{"formula": "RbAsTe2", "sg": "R3m", "xc": "PBEsol+D3(BJ)", "conduction-band effective mass [m0]": 0.12}
{"formula": "GaB4As3PSb", "sg": "P1", "case": "-2.4% uniaxial strain along [100], other dimensions held", "xc": "r2SCAN", "wavenumber of the lowest-lying optical phonon at the Brillouin zone centre (negative if imaginary) [1/cm]": 151.8, "orientationally averaged electronic relative permittivity ε_r,∞": 10.45, "directionally averaged long-wavelength refractive index": 3.232}